| Crystal | Symmetry | Case | Functional | Remark | Substitution energy [eV] |
|---|---|---|---|---|---|
| diiron silicide | P-3m1, #164 | platinum replacing silicon, 1 in 12 | r2SCAN | doubtful | 1.23 |
| GaIn5N6 | R3, #146 | oxygen replacing nitrogen (site 4 of 4), 1 in 12 | PBEsol+D3(BJ) | doubtful: it includes the strain energy of another functional's geometry | -1.78 |
| Ca2Cu2Mg | P-3m1, #164 | cadmium replacing magnesium, 1 in 6 | r2SCAN | - | -0.09 |
| Zr5Sn3Si | P63/mcm | In substituting for Sn, 1 in 12 | PBEsol | - | 0.87 |
| Ca2MnSe3 | Cmcm, #63 | copper replacing manganese, 1 in 6 | r2SCAN | - | 1.49 |
| Hg2Mo2O7 | P2/c, #13 | zinc replacing mercury, 1 in 8 | r2SCAN | - | -0.90 |
| Mg2Pd3Sc3 | P63/mcm, #193 | zirconium replacing scandium, 1 in 12 | r²SCAN+SOC | doubtful: it includes the strain energy of another functional's geometry | 0.36 |
| cubic Hf3N4 | I-43d | Pd substituting for Hf, 1 in 12 | LDA | doubtful: it includes the strain energy of another functional's geometry | 8.16 |